r2SCAN gives GdAsSO2 (Cm) a magnetization M of 1.40 μB/atom.
r2SCAN predicts that Cu₄Co₃Fe₃ (P3m1, no. 156) (fixed Fe₃Co₃Pd₄ cell) has a magnetization M of 1.45 μB/atom.
HSE06 predicts that TlCoRhTi (I4̄m2, no. 119) has a magnetization M of 0.00 μB/atom.
PBEsol gives Pt₁₈Fe₄CrV (I4/mmm, no. 139) (biaxially strained by -2.4% in the (001) plane) (remark: not the ground state) a magnetization M of 0.88 μB/atom.